Calculations on interstitial F in Fe7Co (Im-3m) with r²SCAN yield an effective volume of one added fluorine atom of 13.9 Å^3 and a net spin moment change of the simulation cell after inserting one fluorine atom of 1.49 Bohr magnetons.
With r²SCAN, we obtain for F_i in Mn2Fe7 (P-3m1, No. 164) an effective volume of one added fluorine atom of 13.6 Å^3 and a net spin moment change of the simulation cell after inserting one fluorine atom of 1.51 Bohr magnetons.
Calculations on F_i in CdZn3Se4 (P-43m, No. 215) with r²SCAN yield an effective volume of one added fluorine atom of 3.4 Å^3 and a net spin moment change of the simulation cell after inserting one fluorine atom of 0.00 Bohr magnetons.
Calculations on F_i in Ca2Hf7O16 (R-3, No. 148) with r²SCAN yield an effective volume of one added fluorine atom of 4.0 Å^3 and a net spin moment change of the simulation cell after inserting one fluorine atom of 1 Bohr magnetons.
With r²SCAN, we obtain for F_i in Cu7Si (Fm-3m, No. 225) an effective volume of one added fluorine atom of 16.0 Å^3 and a net spin moment change of the simulation cell after inserting one fluorine atom of 0.00 Bohr magnetons.
Calculations on interstitial F in NiSi64 (R-3m) with r²SCAN yield an effective volume of one added fluorine atom of 8.6 Å^3 and a net spin moment change of the simulation cell after inserting one fluorine atom of 0.00 Bohr magnetons.